Simulation summary

CaRu₂C₂ (No. 139), (100) surface, 3.8 Å film
functional: r²SCAN+SOC
surface energy: 1.44 J/m2

BaTiF₆ (No. 166), (112̄0) surface, 3.7 Å film
functional: r²SCAN+D3(BJ)+SOC
remark: doubtful: it includes the strain energy of another functional's geometry
surface energy: 0.39 J/m2